Computed values

[LAK on r2SCAN geometries] amorphous In-Ga-Zn oxide (In:Ga:Zn = 2:2:1), O atom (bonded to 3 In and 1 Ga at 2.02 to 2.46 Å), defect-free, quenched sample 5 (remark: such values missed their lab check; a learned potential made the glass): electric quadrupole coupling constant C_Q of the O-17 nucleus = 2.74 MHz